Formula, Space group, System, Functional, Remark, Result
RhCo5Pt2, I4/mmm, "neutral Co vacancy (next to 6 Co, 4 Pt and 2 Rh), 32-atom cell", DFT (PBEsol), -, density of states within about 0.4 eV of the Fermi level 1.282 states/eV per atom; spin polarisation near the Fermi level -42.10 %; net spin moment of the cell 37.93 μB; largest spin moment on one atom 1.913 μB
Ru2CuO6, P42/mnm, "(100) slab, 4.5 Å film", vdW-DF, -, density of states within about 0.2 eV of the Fermi level 0.700 states/eV per atom
full-Heusler MnCo2Ge, -, "Mn-site Li (Li_Mn), 1 in 8", DFT (PBEsol), -, lattice constant a 5.636 Å; mean distance from the doped site to its 8 nearest neighbours 2.469 Å; change in volume per atom -0.923 %
Ti2VIr3, P4/mmm, -, DFT (PBEsol), -, formation energy -0.71 eV per atom
Y4Se3S, Pm-3m, "neutral vacancy on the S sublattice (V_S), 32-atom cell, from the pure elements", r2SCAN meta-GGA, -, formation energy 4.45 eV
LaMnSbO6, P312, "(11-20) surface, 10.2 Å film", r²SCAN+rVV10, doubtful: it includes the strain energy of another functional's geometry, surface energy 1.59 J/m²
Ti2Al, P63/mmc, "neutral Ti-on-Al antisite, 36-atom cell", DFT (PBEsol), -, density of states within about 0.4 eV of the Fermi level 1.094 states/eV per atom
Ba2Pd3AuIn4, C222, "Sr substituting for Ba, 1 in 6", r2SCAN meta-GGA, doubtful: it includes the strain energy of another functional's geometry, substitution energy 0.05 eV
CoAl6Ge2, P-62m, "(10-10) surface, 11.5 Å film", HSE06 hybrid DFT, -, density of states within about 0.2 eV of the Fermi level 0.255 states/eV per atom
ScHfRhZn, P4mm, -, r2SCAN meta-GGA, -, density of states within about 0.2 eV of the Fermi level 0.730 states/eV per atom; mean Fermi velocity 3.432 10⁵ m/s
H2CuSeO5, P-1, "neutral interstitial F atom (F_i), 36-atom cell", TASK, -, net spin moment of the cell 3 μB; largest spin moment on one atom 0.768 μB
LaTiAlGe2, I-4m2, "(100) surface, 4.1 Å film", DFT-LDA, -, electron affinity 4.41 eV